Computed values

Within rev-vdW-DF2, HfMoSn2Se8 in C2/m is found to have a magnetic moment per atom of 0.0 μB per atom.
CaFeSb2 in P4/nmm, #129 was studied in LDA, where its magnetic moment per atom equals 0.0 μB per atom.
Within PBEsol, CuCr5Se8 in F-43m (+2.4% biaxial strain in the (001) plane) is found to have a magnetic moment per atom of 1.1 μB per atom.
Within MN15-L, MnSnTe4Tl2 in I-42m, #121 is found to have a magnetic moment per atom of 0.0 μB per atom.
MnRh in Pm-3m, #221 (120° magnetic spiral) was studied in HSE06, where its magnetic moment per atom equals 0.0 μB per atom.
CoPd5 in R32, #155 was studied in LDA, where its magnetic moment per atom equals 0.6 μB per atom.
Within PBEsol, Eu6Pt2Au in P-31m is found to have a magnetic moment per atom of 4.7 μB per atom.
FePt2 in I41/amd (spins alternating (110) planes) was studied in HSE06, where its magnetic moment per atom equals 0.0 μB per atom.